{"compound": "MgZrPt2", "space_group": "P4/mmm", "method": "DFT (r2SCAN)", "density ρ [g/cm^3]": 12.00, "decomposition energy ΔEd (compound minus competing phases) [meV atom⁻¹]": 76, "energy of cohesion [eV atom⁻¹]": 5.67, "DOS at the Fermi level [per eV per atom]": 0.52}
{"compound": "Gd2Ta9Os9", "space_group": "I4/m, no. 87", "method": "DFT (r2SCAN)", "density ρ [g/cm^3]": 17.99, "energy of cohesion [eV atom⁻¹]": 7.91, "DOS at the Fermi level [per eV per atom]": 0.62}
{"compound": "Ba2CaBr6", "space_group": "I4/m", "method": "r2SCAN+rVV10", "density ρ [g/cm^3]": 4.45, "decomposition energy ΔEd (compound minus competing phases) [meV atom⁻¹]": 103, "energy of cohesion [eV atom⁻¹]": 4.09}
{"compound": "Ta3Ni2AlC", "space_group": "Fd-3m, no. 227", "method": "DFT (r2SCAN)", "density ρ [g/cm^3]": 12.37, "decomposition energy ΔEd (compound minus competing phases) [meV atom⁻¹]": 25, "energy of cohesion [eV atom⁻¹]": 6.89, "DOS at the Fermi level [per eV per atom]": 0.49}
{"compound": "LiCuNiF6", "space_group": "R3, no. 146", "method": "r2SCAN+U", "density ρ [g/cm^3]": 4.17, "decomposition energy ΔEd (compound minus competing phases) [meV atom⁻¹]": 31}
{"compound": "Rb2HgTe", "space_group": "Fm-3m, no. 225", "method": "r2SCAN+rVV10", "density ρ [g/cm^3]": 5.39, "decomposition energy ΔEd (compound minus competing phases) [meV atom⁻¹]": 6, "energy of cohesion [eV atom⁻¹]": 2.12}
{"compound": "(ClO2F)2(Cl2)(ClF3)2", "space_group": "P-1, no. 2", "method": "r2SCAN+rVV10", "density ρ [g/cm^3]": 2.36, "decomposition energy ΔEd (compound minus competing phases) [meV atom⁻¹]": 16, "energy of cohesion [eV atom⁻¹]": 1.94}
{"compound": "Sr3Re2O9", "space_group": "R-3m, no. 166", "method": "DFT (r2SCAN)", "density ρ [g/cm^3]": 7.33, "energy of cohesion [eV atom⁻¹]": 5.79, "DOS at the Fermi level [per eV per atom]": 0.328}